First-principles data

1. barium calcium osmium oxide Ba₃CaOs₂O₉ (P3̄m1): r²SCAN + spin-orbit coupling Os orbital moment for magnetization along the c axis -0.079 μB, osmium orbital moment m_orb for S ∥ a -0.069 μB
2. Fe₆Zn₂Ga intermetallic (C2/m): r²SCAN + spin-orbit coupling Ga orbital moment for magnetization along the b axis -0.002 μB, Ga orbital magnetic moment (spin quantization axis along [1 0 0.43]) 0.000 μB
3. triiron aluminide (Fe₃Al) (I4/mmm): r²SCAN + spin-orbit coupling Al orbital moment for magnetization along the c axis -0.001 μB, aluminum orbital moment m_orb for S ∥ a -0.002 μB
4. TiV₅Mn₆ intermetallic (Cmmm): r²SCAN + spin-orbit coupling Ti orbital moment for magnetization along the c axis -0.018 μB, Ti orbital moment for magnetization along the b axis -0.017 μB
5. chromium cobalt boride Cr₂CoB₂ (P4/mbm): r²SCAN + spin-orbit coupling Cr orbital moment for magnetization along the c axis 0.002 μB, chromium orbital moment m_orb for S ∥ a -0.004 μB
6. Mo5CrSi2 (P-4m2): r²SCAN + spin-orbit coupling Cr orbital moment for magnetization along the c axis 0.008 μB, chromium orbital moment m_orb for S ∥ a 0.000 μB
7. NbCrSi (Pnma): r²SCAN + spin-orbit coupling Cr orbital moment for magnetization along the c axis -0.006 μB, chromium orbital moment m_orb for S ∥ a -0.007 μB
8. Cs2CaMnBr6 (P-3m1): r²SCAN + spin-orbit coupling manganese orbital moment m_orb for S ∥ a 0.013 μB, Mn orbital magnetic moment (spin quantization axis along [0.50 1 0.02]) 0.013 μB
9. LaHfFe₁₀ intermetallic (Pmmm): r²SCAN + spin-orbit coupling La orbital moment for magnetization along the c axis -0.015 μB, Hf orbital moment for magnetization along the c axis -0.055 μB, La orbital moment for magnetization along the b axis -0.014 μB, Hf orbital moment for magnetization along the b axis -0.057 μB
10. Hf₂MnCo₃ intermetallic (P6₃/mmc): r²SCAN + spin-orbit coupling Hf orbital moment for magnetization along the c axis -0.053 μB, Mn orbital moment for magnetization along the c axis -0.003 μB, hafnium orbital moment m_orb for S ∥ a -0.034 μB, manganese orbital moment m_orb for S ∥ a 0.014 μB
11. Fe₆Pd₅Au intermetallic (Immm): r²SCAN + spin-orbit coupling gold orbital moment m_orb for S ∥ a 0.052 μB
12. manganese tantalum telluride MnTaTe₄ (P2/m): r²SCAN + spin-orbit coupling Mn orbital magnetic moment (spin quantization axis along [0.26 0 1]) 0.055 μB, Ta orbital magnetic moment (spin quantization axis along [0.26 0 1]) -0.046 μB, Mn orbital moment for magnetization along the b axis 0.048 μB
13. Fe₇Al₂ intermetallic (P3̄m1): r²SCAN + spin-orbit coupling Al orbital moment for magnetization along the c axis -0.002 μB, aluminum orbital moment m_orb for S ∥ a -0.002 μB
14. C₁₀H₁₂Cl₄MnN₂ (P1̄): r²SCAN + spin-orbit coupling Mn orbital magnetic moment (spin quantization axis along [1 0.02 0.23]) 0.005 μB, Mn orbital magnetic moment (spin quantization axis along [3 0 4̄]) 0.005 μB
15. potassium sodium manganese fluoride K₂NaMnF₆ (I4/mmm): r²SCAN + spin-orbit coupling manganese orbital moment m_orb for S ∥ a -0.004 μB
16. Ruddlesden–Popper FeSr₂O₃F: r²SCAN + spin-orbit coupling Fe orbital moment for magnetization along the c axis 0.017 μB, Fe orbital magnetic moment (spin quantization axis along [110]) 0.018 μB
17. Fe₂Sr₂Si₂C (C2/m): r²SCAN + spin-orbit coupling Fe orbital magnetic moment (spin quantization axis along [1 0 −0.03]) 0.045 μB, Si orbital magnetic moment (spin quantization axis along [1 0 −0.03]) -0.002 μB, Fe orbital magnetic moment (spin quantization axis along [0.40 0 1]) 0.020 μB, Si orbital magnetic moment (spin quantization axis along [0.40 0 1]) -0.001 μB
18. ZrCo (Cmcm): r²SCAN + spin-orbit coupling Zr orbital moment for magnetization along the b axis -0.013 μB
19. VAu₅ intermetallic (Cmmm): r²SCAN + spin-orbit coupling V orbital magnetic moment (spin quantization axis along [1 −0.52 0]) 0.016 μB, V orbital moment for magnetization along the c axis 0.044 μB
20. iron gallium silicide Fe₁₄GaSi (P4/mmm): r²SCAN + spin-orbit coupling Ga orbital moment for magnetization along the c axis -0.002 μB, Si orbital moment for magnetization along the c axis -0.002 μB, gallium orbital moment m_orb for S ∥ a -0.001 μB, silicon orbital moment m_orb for S ∥ a -0.002 μB
21. magnesium iron aluminum oxide MgFeAlO₄ (Imma): r²SCAN + spin-orbit coupling iron orbital moment m_orb for S ∥ a 0.016 μB, Fe orbital moment for magnetization along the c axis 0.015 μB
22. TiVN2 (P4/mmm): r²SCAN + spin-orbit coupling V orbital moment for magnetization along the b axis -0.020 μB
23. Zr6FeAl2 (P-62m): r²SCAN + spin-orbit coupling Fe orbital magnetic moment (spin quantization axis along [120]) 0.031 μB, Fe orbital moment for magnetization along the c axis 0.034 μB
24. MnAu₄Al₂ intermetallic (I4/mmm): r²SCAN + spin-orbit coupling Mn orbital moment for magnetization along the c axis -0.005 μB, Mn orbital magnetic moment (spin quantization axis along [110]) -0.010 μB